First-principles data

r²SCAN predicts that In1 Ir2 Ti1 (P4/mmm) (using the ScIr$_{2}$In cell parameters) has a mean distance to the nearest neighbour of 2.790 Å and a mean distance from the Ti site to its 12 nearest neighbours of 2.882 Å. LDA predicts that B2 S2 Te9 (C2) has a calculated band gap of 0.0 eV. GGA-PBEsol predicts that B3 BeTe (biaxial ε$_{∥}$ = +1%, (111) plane) has a volume of 22 Å³/atom. MACE-MPA-0+D3(BJ) (machine-learned potential) gives H4GeNCl3 (R3) (at 1 GPa) a lowest optical phonon at the zone centre (negative if imaginary) of 50.55 cm⁻¹. r²SCAN predicts that Fe6 Ge1 Zn1 (P4/mmm) has a calculated band gap of 0.0 eV. PET-MAD-S 1.6 (machine-learned potential) gives Co4 Lu1 Y3 (Cm) (under 7.5 GPa pressure) (remark: without LO-TO splitting) a highest zone-center phonon frequency of 293 cm-1. HSE06+BSE predicts that K1 O1 Rb1 (F-43m) has a binding energy of the lowest direct exciton of 0.702 eV, an energy of the lowest bright exciton of 2.772 eV and a refractive index at 589 nm with excitons of 2.136. HLE16 gives O3 Sr1 Ti1 (P2$_{1}$/m) (-1.5% axial strain in the [001] direction) a mean electronic relative permittivity of 3.235 and a long-wavelength refractive index (mean over directions) of 1.799. Experiment gives unstrained O3 Sr1 Ti1 (cubic, Pm-3m) a refractive index of 2.409 (at 589 nm, synthetic). Experiment gives unstrained O3 Sr1 Ti1 (perovskite, Pm-3m) an electronic permittivity of 5.2. GGA-PBEsol predicts that LaTi2CoIr (Cmcm) has a calculated band gap of 0.0 eV. GGA-PBEsol gives Ba1 Fe1 O6 Sr1 Ta1 (F-43m) (remark: not the ground state) a net magnetic moment of 0.5 μB/atom. GGA-PBEsol predicts that Li4Ba3SrP4 (C2/m) has a density of 3.770 g/cm³, a mean distance to the nearest neighbour of 2.790 Å, a lattice constant a of 18.44 Å, a lattice constant b of 4.444 Å, a lattice constant c of 7.703 Å and a β of the conventional cell of 114.7 °. optB86b-vdW predicts that Au2 Nb1 (P6/mmm) (under 8 GPa pressure) has a density of states within about 0.2 eV of the Fermi level of 0.309 states/eV per atom and a mean Fermi velocity of 6.314 10⁵ m/s. HSE predicts that Ga1 O3 Y1 (R-3c) (remark: without LO-TO splitting) has a highest zone-center phonon frequency of 735 cm-1. HSE06+D3(BJ) gives As3 P1 Te6 (Cm) a calculated band gap of 0.4 eV. GGA-PBEsol predicts that Cl1 Cs2 I4 K3 (Immm) has a bulk modulus of 12 GPa. HSE predicts that Ag1 Al1 F6 In1 Tl1 (F-43m) has a density of 5.951 g/cm³, a mean distance to the nearest neighbour of 2.132 Å, a lattice constant a of 8.591 Å, a mean distance from Tl to its 12 nearest neighbours of 3.055 Å and a mean distance from In to its 12 nearest neighbours of 3.055 Å. r²SCAN predicts that S3 Se2 Zn5 (C2) has a formation energy of -0.9 eV/atom. HSE predicts that Hf3Pt2Au (P4/mmm) has a formation energy of -0.8 eV/atom. PET-MAD-S 1.6 (machine-learned potential) gives Ba1 F4 Mg1 (Cmcm) a formation energy of -4.0 eV/atom. GGA-PBEsol gives Cl4 K1 Rb2 Tl1 (P2/m) a static dielectric constant of 8. optB86b-vdW gives HfTaTi2N4 (Pmm2) a density of states within about 0.2 eV of the Fermi level of 0.437 states/eV per atom. r²SCAN gives S3 Se3 Sr2 (P1) (remark: doubtful) a mean electronic relative permittivity of 5.905 and a long-wavelength refractive index (mean over directions) of 2.430. GGA-PBEsol gives B2 La2 O4 S1 Se1 (Cm) a static dielectric constant of 10. SCAN predicts that Ga1 In1 Zr4 (I422) has a calculated band gap of 0.0 eV.